First-principles data

bixbyite In<sub>2</sub>O<sub>3</sub> (Ia-3), iron interstitial, +2 charge state with 4 unpaired e⁻ / r2SCAN / Fe–O interatomic distance (3 closest O neighbours) 1.92 Å / d<sub>NN</sub>(Fe–In) 2.51 Å
the gas-phase reaction SiH2(NMe2)2 → SiH(NMe2)2 + H / CCSD(T)//PBE0-D3(BJ) / ΔH<sub>diss</sub>(298 K) of the bond 386.8 kJ/mol
H–Rb pair (neutral atoms, isolated), lowest state found, head-on (180° c.m. scattering), c.m. energies / scalar-relativistic MP2 (remark: not checked against measurements) / r<sub>min</sub>(E = 3000 eV) 0.0918 Å
P–Ar pair (neutral atoms, isolated), lowest state found, E(AB) − E(A) − E(B) / scalar-relativistic PBE0 (remark: not checked against measurements) / two-body interaction energy at 0.15 Å separation 9679.2 eV / two-body interaction energy at 0.2 Å separation 5569.0 eV / two-body interaction energy at 0.25 Å separation 3510.5 eV / two-body interaction energy at 0.3 Å separation 2398.5 eV / two-body interaction energy at 0.35 Å separation 1739.9 eV / two-body interaction energy at 0.4 Å separation 1242.5 eV
bilayer of α-In2Se3-type Ga2Se3 (fourfold side down) in AbBcA CbBaC stacking, stacking order: bottom → top, anions: uppercase / optB86b-vdW (remark: not checked against measurements; rough, as the gap is nearly or fully closed) / potential step (top vacuum minus bottom vacuum) -2036.1 mV / wavenumber of the rigid-layer shear mode 12.7 1/cm / layer-breathing mode (LBM) frequency for rigid layers 22.6 1/cm
gas-phase dissociative electron attachment e⁻ + InH2(NMe2) → InH(NMe2) + H⁻ / ωB97M-V//ωB97X-D3(BJ) (remark: not checked against measurements) / 0 K thermochemical threshold energy 2.34 eV
rhombohedral Bi<sub>2</sub>Te<sub>3</sub>, chlorine atom occupying a tellurium lattice site, at the 3a Wyckoff position, CN = 6 (Bi), d<sub>avg</sub> = 3.27 Å, growth conditions most favourable for incorporation, Δμ(Cl) = -1.7 eV, Δμ(Te) = -0.45 eV, zero = pure element / r2SCAN+rVV10 with HSE06 band edges + a hydrogenic model with r2SCAN's band mass (remark: not checked against measurements) / formation energy at the VBM for charge state 0 0.51 eV
diamond cubic Si (Fd-3m), Er on Si's site, charge -1, Er relaxed off the site / PBEsol (partly with r2SCAN force constants) + T-matrix (remark: not checked against measurements; from a small supercell, whose images affect the defect strongly; rough, as it relaxed to another structure than r2SCAN's; that move may be an artifact of one k-point; rough, as its distortion may be an artifact of one k-point) / frequency of resonant phonon scattering 1.1 THz
orthorhombic Pca2_1 Hf<sub>0.5</sub>Zr<sub>0.5</sub>O<sub>2</sub> with Al and Ga on 6.25% and 6.25% of the cation sites and compensating V_O on 3.12% of the O sites, mechanically free, single Hf<sub>14</sub>Zr<sub>14</sub>Al<sub>2</sub>Ga<sub>2</sub>O<sub>62</sub> SQS, monodomain, long axis as 1, polarization as 3, sign of P taken from the fluorite reference / PBEsol (remark: not checked against measurements; the polar phase is strongly distorted) / stiffness coefficient C11 301 GPa / stiffness coefficient C22 350 GPa / stiffness coefficient C33 351 GPa / stiffness coefficient C23 124 GPa / stiffness coefficient C13 91 GPa / stiffness coefficient C12 120 GPa
wurtzite BeO, vacancy on the beryllium sublattice, charge -2, atom: Be with 4 O at 1.55 to 1.69 Å, 2.6 Å from the defect / r2SCAN ΔSCF (remark: such values missed their lab check, which had only other elements) / Be 1s core-electron binding energy shift (ΔCEBE) relative to the pristine lattice -1.59 eV / initial-state component of the beryllium 1s XPS chemical shift, referenced to the defect-free host -1.59 eV / core-hole screening component of the beryllium 1s XPS chemical shift vs. the defect-free crystal 0.00 eV
bare RuAl(110), Mo atom (in Cl3MoO; bonded to O and 3 Cl, and to 2 Ru of the surface) of reacted MoOCl4 (split into Cl3MoO (on Al and Ru) and Cl (on Al and Ru)), coverage 1.00 per nm² / r2SCAN ΔSCF on r2SCAN+rVV10 geometries (remark: not checked against measurements; other products may be lower; less sure for a transition metal in a compound) / Mo 3d5/2 core-level shift relative to Mo bonded to O and 4 Cl in gas-phase MoOCl<sub>4</sub>, with the work function of the adsorbate-free surface added -6.08 eV / initial-state part of the Mo 3d5/2 shift (relative to Mo bonded to O and 4 Cl in gaseous MoOCl4, after adding the adsorbate-free surface's work function) -2.72 eV / final-state (screening) part of the Mo 3d5/2 shift (relative to Mo bonded to O and 4 Cl in gaseous MoOCl4, after adding the adsorbate-free surface's work function) -3.36 eV
RhI<sub>3</sub> adsorbate on the Al/Rh-terminated RhAl(110) facet / detailed balance with unit sticking on RPBE//rev-vdW-DF2 (remark: the same calculation in rev-vdW-DF2 missed its lab check on binding energies; some starts fell apart, so it may be short-lived) / base-10 logarithm of the desorption rate constant in s⁻¹ at 200 °C -27.5 / base-10 logarithm of the desorption rate constant in s⁻¹ at 300 °C -19.6 / base-10 logarithm of the desorption rate constant in s⁻¹ at 400 °C -14.1
adsorbed CF<sub>3</sub> on an unsupported MoS<sub>2</sub> monolayer, molecular adsorption, coverage 0.72 nm⁻² / rev-vdW-DF2//r2SCAN+rVV10 (remark: not checked against measurements) / E<sub>ads</sub> (negative for stable adsorption) -0.22 eV
gas-phase dissociative ionization e⁻ + Et2S2 → CH3CH2SSCH2CH2⁺ (rearranged) + H + 2 e⁻, parent molecule: diethyl disulfide / r2SCAN-D4//ωB97X-D3(BJ) (remark: not checked against measurements) / 0 K thermochemical threshold energy 10.26 eV
galena (PbS), tantalum interstitial, growth conditions chosen to minimise the dopant's formation energy, Ta chemical potential -1.4 eV referenced to the element / r2SCAN+rVV10 with HSE06 band edges (remark: a lower state may be missing; an unsure finite-size correction; not checked against measurements) / formation energy at the VBM for charge state +5 0.51 eV / ΔH<sub>f</sub> (E<sub>F</sub> = E<sub>VBM</sub> + E<sub>g</sub>/2) 2.52 eV
amorphous indium gallium zinc oxide with an atomic ratio of In:Ga:Zn = 3:2:1, H atom (neighbours Ga at 1.64 Å (which has 3 O), Zn at 1.80 Å (4 O); nearest O at 2.60 and 2.60 Å) at an O vacancy holding one H (charge 0; as H on metal; the missing O was bonded to 1 In, 1 Ga and 1 Zn; nearest metals Zn at 1.9 Å, Ga at 1.9 Å, In at 2.2 Å, Ga at 3.3 Å and Ga at 3.8 Å) / r2SCAN (remark: not checked against measurements; a learned potential made the glass; this form is never the stable one in HSE06) / isotropic hyperfine coupling a<sub>iso</sub>(¹H) 39.4 MHz / smallest-magnitude eigenvalue of the ¹H hyperfine matrix 37.7 MHz / ¹H hyperfine coupling tensor principal component (intermediate in magnitude) 37.8 MHz / largest-magnitude principal value of the ¹H hyperfine tensor 42.7 MHz
HfNi2Si2 (I4/mmm) / r2SCAN (remark: not checked against measurements) / S<sub>F</sub>, summed over both spins 31.5 Å⁻² / v<sub>F</sub> (Fermi-surface average) 5.99 ×10⁵ m/s / DOS at E<sub>F</sub> 0.468 states/(eV atom)
wurtzite GaN (P63mc), interstitial Rh, net spin 0 μB at charge +3 and 1 μB at charge +2 / HSE06 (remark: from an extrapolated curve; such barriers missed their lab check, and real ones can be far lower) / classical activation energy for electron capture at charge +3, from the CC diagram 0.89 eV
C(CF<sub>3</sub>)CHC(CF<sub>3</sub>)OSiHO ring adsorbed on Cu(111) / rev-vdW-DF2 / shortest adsorbate-to-substrate C–Cu bond distance 2.09 Å / shortest adsorbate-to-substrate Si–Cu bond distance 2.35 Å / largest F-C bond length inside the adsorbate 1.36 Å / max. C-C bond length (adsorbate) 1.52 Å / largest C-O bond length inside the adsorbate 1.42 Å / largest O-Si bond length inside the adsorbate 1.72 Å
Ru in bcc Mo (at the Σ13 (431)[-111] STGB), solute coverage 0.99 atoms/nm² / r2SCAN (remark: this method missed its lab check) / strongest-binding-site segregation energy, relative to the most stable site in bulk Mo (negative if bound) -0.90 eV
amorphous silicon oxycarbide with 9% C and no H (modelled as Si42C10O64), one Ne atom, at one cell's lowest site, centred 3 Å from the nearest atom of the undisturbed glass, closest contact Ne to O 3.01 Å / PBE0-D3(BJ) on r2SCAN+rVV10 geometries (remark: not checked against measurements; the glass is a bond-switching model) / solution energy E<sub>sol</sub> (gas-phase reference, negative = bound) -0.08 eV
gas-phase reaction AlF3(py) → AlF3 + pyridine, py: pyridine / ωB97M-V//PBE0-D3(BJ) (remark: this method missed its lab check) / ΔH<sub>diss</sub>(298 K) of the bond 179.0 kJ/mol / free energy change ΔG for the reaction at 298 K, 1 bar 134 kJ/mol / free energy change ΔG for the reaction at 500 K, 1 bar 102 kJ/mol / free energy change ΔG for the reaction at 700 K, 1 bar 70 kJ/mol
He–Cu pair (neutral atoms, isolated), lowest-lying electronic state obtained / scalar-relativistic r2SCAN / highest occupied one-electron energy level at an internuclear separation of 0.6 Å -3.62 eV / highest occupied one-electron energy level at an internuclear separation of 0.7 Å -3.71 eV / highest occupied one-electron energy level at an internuclear separation of 0.8 Å -3.80 eV / highest occupied one-electron energy level at an internuclear separation of 0.9 Å -3.88 eV / highest occupied one-electron energy level at an internuclear separation of 1 Å -3.95 eV / highest occupied one-electron energy level at an internuclear separation of 1.1 Å -4.04 eV
AlN, vacancy on the aluminum sublattice, charge -2, spin 1/2, about Cs symmetry, nucleus: Al with 4 N at 1.80 to 1.93 Å, 4.98 Å from the atom with the most spin, mean of 2 alike / HSE06 / ²⁷Al C<sub>Q</sub> -9.88 MHz / quadrupole asymmetry parameter 0.17 / spin-up minus spin-down electron count in the atom's Voronoi cell 0.001 electrons
oxygen vacancy (V_O) in amorphous indium gallium zinc oxide with In:Ga:Zn = 4:2:3 / r2SCAN (remark: a learned potential made the glass; not checked against measurements) / σ over sites of the lowest single-hop barrier for vacancy migration, charge +2 0.33 eV
amorphous InGaZnO4 of low density (5.53 g/cm³), Ga atom (bonded to 5 O; 3.40 Å from the defect) at interstitial H (charge -1; as a hydroxyl; nearest metals Ga at 2.4 Å, Zn at 2.5 Å, Zn at 2.5 Å, Zn at 2.9 Å and Ga at 3.1 Å) / LAK on r2SCAN geometries (remark: such values missed their lab check; a learned potential made the glass; it may ionize in a larger cell; metals trap two of the electrons, and in HSE06 such forms are almost never as stable as charge +1; includes a lasting rearrangement of the glass; the sign means little, as η is near 1) / C_Q(⁷¹Ga) -14.4 MHz
HfO<sub>2</sub> (polar orthorhombic, No. 29) doped with Ta on 3.12% of cation sites and N on 1.56% of anion sites, zero pressure, one Hf<sub>31</sub>TaO<sub>63</sub>N SQS / r2SCAN+rVV10 / ε<sub>r</sub>^S (static, mean) 21.4 / ε<sub>a</sub> at fixed strain (static, long axis) 19.0 / ε<sub>22</sub>(0), electronic plus ionic, at fixed strain 23.2 / low-frequency dielectric constant along [001], the polar axis, at constant strain 22.0
a-In-Ga-O (cation ratio In:Ga = 1:1), Ga atom (bonded to 4 O; to 5 O without the defect; 2.51 Å from the defect) at an O vacancy (charge 0; the missing O was bonded to 3 Ga; nearest metals Ga at 1.5 Å, Ga at 1.7 Å, Ga at 2.5 Å, In at 3.0 Å and Ga at 3.3 Å) / LAK on r2SCAN geometries (remark: such values missed their lab check; a learned potential made the glass) / C_Q(⁷¹Ga) 27.3 MHz
CO surface species on an MoSi<sub>2</sub>(112) slab (tetragonal, Si-terminated) / rev-vdW-DF2 (remark: this method missed its lab check) / adsorption energy (negative values indicate binding) -0.76 eV / formation energy E<sub>f</sub> with respect to gaseous CH<sub>4</sub>, H<sub>2</sub>O and H<sub>2</sub> 1.99 eV
formation of SiBrI* and an adsorbed iodine atom from SiBrI<sub>2</sub>* on silicon-terminated C49-type TiSi<sub>2</sub>(021) (Miller indices for a < c < b) / harmonic transition-state theory on optB88-vdW//rev-vdW-DF2 (remark: the same calculation in rev-vdW-DF2 missed its lab check on barriers; the surface itself rearranges; further bonds break past the saddle) / log10 of the backward rate constant in site⁻¹ s⁻¹ at 300 °C and unit coverages 6.3
Li<sub>2</sub>AgAl (F-43m), grain-boundary-free, perfectly rough surfaces (p = 0), orientationally averaged / RPBE + a Boltzmann size-effect model (remark: not checked against measurements; its bulk resistivity comes from a calculation that missed its lab check) / ρ<sub>film</sub> (5 nm, 295 K) 15.9 μΩ-cm / ρ<sub>film</sub> (10 nm, 295 K) 11.8 μΩ-cm / ρ<sub>film</sub> (20 nm, 295 K) 9.54 μΩ-cm / ρ<sub>film</sub> (50 nm, 295 K) 8.19 μΩ-cm
clean monoclinic ZrO<sub>2</sub>(-111) surface, surface Zr atom (bonded to 6 O, and to N of the adsorbate; 0.9 Å below the adsorbate-free surface's top heavy atom; one of 2 alike) beside intact adsorbed HfCp(NMe2)3, at a coverage of 0.75/nm² / HSE06 ΔSCF on r2SCAN+rVV10 geometries (remark: its lab check passed, but had no case like this; less sure for a transition metal in a compound) / Zr 3d5/2 core-level shift with respect to the substrate line -0.31 eV